Simulation summary

Formula, Space group, System, Method, Total magnetic moment per cell [μ_B], Largest atomic spin magnetic moment [μ_B]
Al2Si2O7, P21/c, "neutral Al vacancy, 44-atom cell", r2SCAN, 3, 0.663